DFT results

amorphous SiO2 surface bearing 4.1 OH groups per nm², reaction [C2H3O2]* + Ru(acac)3 → acac* + [C2H3O2]Ru(acac)2 (Ru(acac)3 = tris(acetylacetonato)ruthenium) at a full inhibitor layer of acetic acid (bound by AcOH + OH* → C2H3O2* + H2O; 3.4 per nm²), 1.45 nm² surface unit cell by optB88-vdW//r²SCAN+rVV10 (remark: not checked against measurements; crowded by its periodic images; from a constrained structure, not a true saddle; one patch of a glass that a learned potential made; the slab has a lower form) => surface reaction barrier starting from the adsorbed state 2.42 eV
reaction Ti(N(CH3)2)2(NH2)Cl2* → Ti(N(CH3)2)2(NH)Cl2* + H* on N/Ti-terminated TiN(100) by optB88-vdW//rev-vdW-DF2 (remark: this method puts whole depositions too far uphill) => reaction energy with each species adsorbed separately 0.47 eV
amorphous In-Ga-Zn-O (In:Ga:Zn = 1:2:1), In atom (bonded to 6 O; 2.58 Å from the defect) at interstitial H (charge -1; as a hydroxyl; nearest metals In at 2.5 Å, In at 2.6 Å, In at 2.6 Å, Ga at 2.9 Å and In at 3.0 Å) by LAK on r²SCAN geometries (remark: such values missed their lab check, which had only other elements; a learned potential made the glass; it may ionize in a larger cell; metals trap two of the electrons, and in HSE06 such forms are almost never as stable as charge +1; includes a lasting rearrangement of the glass) => quadrupole coupling constant C_Q of ¹¹⁵In 119 MHz
isolated Ti⁰–Pd⁰ atom pair, lowest state found, E(AB) − E(A) − E(B) by scalar-relativistic LDA (remark: not checked against measurements) => interatomic potential at 0.6 Å 964.9 eV, interatomic potential at 0.7 Å 536.8 eV, interatomic potential at 0.8 Å 305.5 eV, interatomic potential at 0.9 Å 180.1 eV, interatomic potential at 1 Å 108.7 eV, interatomic potential at 1.1 Å 65.75 eV
rutile TiO2 supercell (8 formula units) with 1 In and 1 Sb substituting for Ti atoms, most stable configuration found, cell and ions fully relaxed, Cm symmetry, ideal rutile axes (a ≤ b) by GGA-PBEsol (remark: not checked against measurements) => cell parameter a 4.655 angstrom, unit-cell edge length b 4.655 angstrom, unit cell parameter c 3.011 angstrom, V/f.u. 32.62 Å^3, greatest deviation of any interaxial angle from 90° 0.3 degrees
bare (0001)-oriented ruthenium surface, S atom (in C4H9S; bonded to C, and to 3 Ru of the surface) of reacted BuSH (split into C4H9S (on Ru) and H (on Ru)), coverage 0.99 × 10¹⁴ cm⁻² by PBEsol ΔSCF on r²SCAN+rVV10 geometries (remark: its lab check passed, but had no case like this; other products may be lower) => binding energy of the S 2p3/2 photoemission line (zero at the Fermi level, calibrated using one measured line) 162.88 eV
perovskite PbHfO3, stress-free, space group R3c, pseudocubic axes a ≤ b ≤ c, single domain at 0 K and fixed strain by DFT-LDA (remark: not checked against measurements; the cell is polar, so this may be a frozen ferroelectric's response) => c-axis relative permittivity between −1 and +1 MV/cm 73.3, induced polarization at 1 MV/cm in the stiffer direction along the c axis 5.38 μC/cm², volumetric energy density stored at a c-axis bias of 1 MV/cm of the stiffer polarity 2.61 J/cm³, induced polarization at 1 MV/cm in the softer direction along the c axis 7.43 μC/cm², volumetric energy density stored on charging to 1 MV/cm along c with the softer bias polarity 3.98 J/cm³
β-Si3N4(0001) with 6.0 NH2 and 6.0 NH per nm², Si atom (in C4H12NSi; bonded to 2 H and N, and to N of the surface) of the adsorbed product of the step N-H* + SiH2(NHtBu)2 → N-SiH2(NHtBu)* + tBuNH2, coverage 0.67 per nm² by r²SCAN+rVV10 (remark: the product may have lower forms) => min. Si-H bond distance 1.49 angstrom, distance from Si to its farthest bonded H neighbor 1.50 angstrom, d_Si-N 1.73 angstrom, adsorbate–surface Si–N bond length 1.70 angstrom, Δz above the uppermost heavy atom of the adsorbate-free surface 1.6 angstrom
amorphous phase of InGaZnO4 (270 K/ps quench), Zn atom (bonded to 5 O at 1.95 to 2.31 Å), quenched structure 7, no defects by HSE06 on r²SCAN geometries (remark: such values missed their lab check; a learned potential made the glass) => ⁶⁷Zn NMR quadrupolar coupling parameter C_Q -13.9 MHz
gas-phase reaction TiI3 → TiI2 + I by r²SCAN-D4//PBE0-D3(BJ) => bond dissociation enthalpy (BDE) at 298 K 298.9 kJ mol⁻¹
gaseous AlBr3(PMe3), name: tribromo(trimethylphosphine)aluminium by ωB97M-V//ωB97X-D3(BJ) => cation energy change on optimisation from the neutral molecule's geometry -0.65 eV
gaseous AlH3(PMe3)⁺, doublet, in loosely held pieces, cation of: trihydrido(trimethylphosphine)aluminium by ωB97X-D3(BJ) => ZPE correction 3.691 eV
wurtzite GaN with Zn on 6.25% of the cation sites and compensating vacancies on 2.08% of the N sites, stress-free, one quasi-random Ga45Zn3N47 cell by r²SCAN+rVV10 (remark: not checked against measurements) => unit-cell parameter a 3.189 angstrom, c lattice parameter 5.188 angstrom
gaseous SnMe3(SMe)⁻, doublet, anion of: (methanethiolato)trimethyltin by ωB97X-D3(BJ) (remark: the ion is at best metastable) => minimum Sn–C distance between central atom and ligand 2.179 angstrom, center-to-ligand d_max(Sn–C) 2.258 angstrom, d(Sn–S) 2.678 angstrom, minimum C-Sn-C angle 96 degrees, largest angle subtended at Sn by two C atoms 102 degrees, smallest C–Sn–S bond angle 91 degrees
Br-covered Cu(110) at a coverage of 2.8 Br atoms/nm², starting from the clean surface, removal of one surface atom as Cu(g), surface unit cell of 0.72 nm² by r²SCAN+rVV10 (remark: not checked against measurements; an upper bound) => E_removal (easiest site found, any ligands from the surface) 4.41 eV
Ca-W co-doped m-Hf0.5Zr0.5O2 (P21/c), 6.25 cat% Ca and 6.25 cat% W, zero stress, one Hf14Zr14Ca2W2O64 special quasirandom structure (SQS) by r²SCAN+rVV10 => effective CN of W 6.3, mean bond distance of W to its bonded neighbours 1.972 angstrom, effective CN of O 3.3, mean bond distance of O to its bonded neighbours 2.122 angstrom
cyclo[CH(SiI2)CHCHCHCH](ad) → C5H5(ad) + SiI2(ad) reaction on the Si termination of TiSi(210) (unit cell with b < c < a) by RPBE//rev-vdW-DF2 (remark: close to its periodic image, so may depend on the cell's size; the saddle is mainly another motion than the bond's breaking; further bonds break past the saddle) => ETS − EIS, with the adsorbed reactant as initial state 0.07 eV
otherwise H-covered Si(001)-2×1, reaction B(CH3)3(g) → B(CH3)2* + CH3* (dissociative adsorption) at the two atoms of one dimer (bare Si and bare Si), 2.36 nm² cell by r²SCAN+rVV10 (remark: not checked against measurements) => reactant Ead (negative for exothermic adsorption) -0.40 eV, ΔE_rxn (separated reactants → product) -2.24 eV
hydroxylated hexagonal La2O3(0001) (10.0 OH nm⁻²), reaction O-Hf(C5H5)(NMe2)2* + H2O → O-Hf(C5H5)(NMe2)(OH)* + HNMe2 (co-reactant's ligand exchange; following O-H* + HfCp(NMe2)3 → O-Hf(C5H5)(NMe2)2* + HNMe2; the grafted Hf is bonded to one O and one OH of the surface), surface cell area 1.20 nm² by HSE06-D3(BJ)//r²SCAN+rVV10 (remark: r2SCAN+rVV10 missed its lab check on barriers; the barrier may be largely the molecule's release from another site) => barrier height referenced to the adsorbed state 0.27 eV, apparent activation energy (TS relative to the separated reactants) -0.47 eV, ΔE‡_rev (referenced to an intermediate) 0.16 eV
2H-WSe2 (P63/mmc) with Nb on 12.5% of the W sites (2.0×10²¹ cm⁻³), bulk layered crystal, periodic array of neutral dopants, at the undoped r2SCAN+rVV10 lattice, no spin-orbit coupling by HSE06 on r²SCAN+rVV10 geometries (remark: this method missed its lab check) => hole optical mass from rigid-band filling of the pure host to the same carrier concentration 0.838 m0, unscreened Drude plasma frequency of the pure host with equivalent rigid-band hole doping 1.82 eV
wet-etch step in which HF in water breaks the Ge-O bond of GeF3-OSiH3 (cluster model of the oxide formed on SiGe), 3 additional explicit water molecules, 1 M etchant, associative mechanism by ωB97M-V/SMD//B3LYP-D4 (remark: this method missed its lab check) => ΔG(TS5, Ge-O breaking) at 25 °C relative to separated reactants -6.8 kJ mol⁻¹, ΔG(separated reactants → product complex) at 25 °C -50.4 kJ mol⁻¹
wurtzite GaN, vacancy on the N sublattice, q = +1 by PBEsol (partly with r²SCAN force constants) + T-matrix (remark: not checked against measurements; the defect's scattering is probably a little low; a weak resonance can come from the cell's size; a lower structure may have been missed; this charge state may not be the stable one) => ν_res for phonon scattering 2.6 THz
isolated As⁰–Tc⁰ atom pair, lowest state found, E(AB) − E(A) − E(B) by scalar-relativistic CCSD(T) (remark: not checked against measurements) => interatomic potential at 0.45 Å 3002.7 eV, interatomic potential at 0.5 Å 2175.4 eV, interatomic potential at 0.6 Å 1144.5 eV, interatomic potential at 0.7 Å 653.5 eV, interatomic potential at 0.8 Å 399.0 eV, interatomic potential at 0.9 Å 252.5 eV
gaseous TiCl(NMe2)2⁻, triplet, anion of: chlorobis(dimethylamido)titanium by ωB97M-V//ωB97X-D3(BJ) (remark: the singlet is spin-contaminated, so the true gap may differ much; a ground state's spin is unsure) => singlet–triplet electronic energy gap (ES − ET) 0.14 eV